Within PET-MAD-S 1.6 (machine-learned potential), the (010) surface of Pb3Sn2Se5 (space group Immm) (9.1 Å film) is found to have a surface energy of 0.30 J/m2.
Within r2SCAN, the (010) surface of La3Pd3Ge (space group Imm2) (8.6 Å film) is found to have a surface energy of 1.09 J/m2.
Within LDA, an orthorhombic NbPtSi(001) slab (space group #62) (14.7 Å slab) (remark: doubtful: it includes the strain energy of another functional's geometry) is found to have a surface energy of 2.72 J/m2.
The (11-20) surface of HfPo (space group P63/mmc) (7.4 Å film) was studied in HSE06 (remark: doubtful: it includes the strain energy of another functional's geometry), where its surface energy equals 0.60 J/m2.
Within HSE06, a hexagonal ScNbC<sub>2</sub>(11-20) slab (space group #194) (8.0 Å slab) (remark: doubtful: it includes the strain energy of another functional's geometry) is found to have a surface energy of 2.76 J/m2.
a tetragonal Zr<sub>3</sub>Al<sub>2</sub>(100) slab (space group #136) (15.2 Å slab) was studied in r2SCAN, where its surface energy equals 2.00 J/m2.
a cubic CuAuSn(110) slab (space group #216) (10.7 Å slab) was studied in TM (remark: doubtful: it includes the strain energy of another functional's geometry), where its surface energy equals 1.08 J/m2.
Within r2SCAN, an orthorhombic IrGeP(110) slab (space group #31) (10.1 Å slab) is found to have a surface energy of 1.38 J/m2.
a monoclinic Hf<sub>3</sub>ZrC<sub>2</sub>N<sub>2</sub>(010) slab (space group #12) (6.5 Å slab) was studied in LDA (remark: doubtful: it includes the strain energy of another functional's geometry), where its surface energy equals 3.66 J/m2.
an orthorhombic MoRu<sub>6</sub>Al<sub>5</sub>(001) slab (space group #71) (6.3 Å slab) was studied in HSE06 (remark: doubtful: it includes the strain energy of another functional's geometry), where its surface energy equals 2.49 J/m2.
Within PBEsol, the (11-20) surface of Ag4Al3 (space group R-3m) (4.3 Å film) is found to have a surface energy of 1.16 J/m2.
a tetragonal Sc<sub>2</sub>Ti<sub>2</sub>Sn<sub>2</sub>N(001) slab (space group #139) (7.4 Å slab) was studied in HSE06 (remark: doubtful: it includes the strain energy of another functional's geometry), where its surface energy equals 0.74 J/m2.